When ordered Cd0.5Zn0.5S0.75Se0.25 (space group #156) (+3.6% strain along the [1-100] axis, no transverse cell relaxation) is calculated with DFT (PBEsol), the electron band mass is 0.11 m_0.

We ran DFT (r2SCAN) on ordered Sn0.25Si0.75O2 (space group #65) (under +2.25% shear between [010] and [001]) and found that its electron band mass is 0.37 m_0.

When lutetium orthotantalate (space group #115) is calculated with DFT (r2SCAN) (remark: doubtful), the electron band mass is 0.72 m_0.

We ran DFT (PBEsol) on GaAlN2 (space group P3m1) and found that its electron band mass is 0.23 m_0.

We ran GLLB-SC on ordered Ba0.5Sr0.5TiO3 (space group #225) and found that its electron band mass is 0.76 m_0.

When ordered Sn0.875Ge0.125O (space group #8) is calculated with rev-vdW-DF2, the electron band mass is 0.34 m_0.

When Ge3HfF10 (space group #47) is calculated with DFT (PBE), the electron band mass is 0.54 m_0.

When rhombohedral perovskite cesium tribromogermanate is calculated with DFT-LDA (remark: doubtful: the result may have an error that comes from the set-up or the analysis), the electron band mass is 0.12 m_0.

When ordered ZnSi0.25Ge0.75N2 (space group #1) (+2.4% uniaxial deformation along [010]) is calculated with r2SCAN+D3(BJ), the electron band mass is 0.24 m_0.

We ran rev-vdW-DF2 on HfSnS3Se (space group P3m1) (+2.4% uniaxial strain along [1-100], other dimensions held) and found that its electron band mass is 0.47 m_0.

When an isolated sheet of tungsten(IV) selenide is calculated with WC, the electron band mass is 0.33 m_0.

We ran DFT (PBEsol) on ordered Ga0.25Al0.75N (space group #8) (+1% biaxial strain in (001), no Poisson relaxation) and found that its electron band mass is 0.26 m_0.

We ran revPBE on Ba2BiTaO6 (space group #25) and found that its electron band mass is 1.30 m_0.

When K6ZnS4 (space group P63mc) (-1.5% uniaxial strain along [11-20]) is calculated with DFT (PBEsol), the electron band mass is 0.35 m_0.

When RbInClBr (space group #99) is calculated with DFT (PBEsol), the electron band mass is 0.32 m_0.

When yttrium monoaluminate (space group #167) is calculated with DFT (r2SCAN), the electron band mass is 1.05 m_0.

We ran DFT (PBEsol) on NiO (space group R-3m) (+1% uniaxial strain along [11-20]) (remark: doubtful) and found that its electron band mass is 0.92 m_0.

When YAl3B2N6 (space group #156) is calculated with DFT (PBEsol), the electron band mass is 1.48 m_0.

We ran DFT (PBEsol) on InGaS3 (space group #12) ((001)-plane biaxial strain: +1%) and found that its electron band mass is 0.12 m_0.

When CsPbBrCl2 perovskite (space group #123) (+1.5% uniaxial deformation along [001]) is calculated with DFT (PBE), the electron band mass is 0.23 m_0.

We ran DFT (PBEsol) on Hf2ZrSnO8 (space group #12) and found that its electron band mass is 1.25 m_0.

When NaTaSe3 (space group #161) is calculated with DFT-LDA (remark: doubtful), the electron band mass is 0.45 m_0.

When chalcostibite copper antimony disulphide is calculated with PBE+D3(BJ) (remark: doubtful), the electron band mass is 0.64 m_0.

When barium disulfide (space group #15) (under +4.5% shear between [100] and [010]) is calculated with DFT (r2SCAN) (remark: doubtful), the electron band mass is 0.46 m_0.